DFT results

Q: What does DFT (r2SCAN) give for the (110) surface of MgTaNbO6 [P-421m]?
A: The molecular H2 adsorption energy (DFT, r2SCAN) is -0.25 eV.

Task: estimate the DFT (r2SCAN) result for a Lu2BiO2(103) slab [I4/mmm].
Answer: molecular H2 adsorption energy (DFT, r2SCAN) -0.12 eV

Q: What does DFT (r2SCAN) give for an ordered ZnTe0.125Se0.875(110) slab [F-43m]?
A: The molecular H2 adsorption energy (DFT, r2SCAN) is -0.05 eV.

Task: estimate the DFT (r2SCAN) result for an InHf4S8(100) slab [F-43m].
Answer: molecular H2 adsorption energy (DFT, r2SCAN) -0.13 eV

Task: estimate the DFT (r2SCAN) result for a MgNiGe2O6(110) slab [C2/c].
Answer: molecular H2 adsorption energy (DFT, r2SCAN) -0.19 eV

Q: What does DFT (r2SCAN) give for an Y6CoV5O24(110) slab [F222]?
A: The molecular H2 adsorption energy (DFT, r2SCAN) is -0.14 eV.

Q: What does DFT (r2SCAN) give for a CsIr3O6(001) slab [Cmcm]?
A: The molecular H2 adsorption energy (DFT, r2SCAN) is -0.10 eV.

Q: What does DFT (r2SCAN) give for the (-1012) surface of MgTiV4O9 [P-3]?
A: The molecular H2 adsorption energy (DFT, r2SCAN) is -0.27 eV.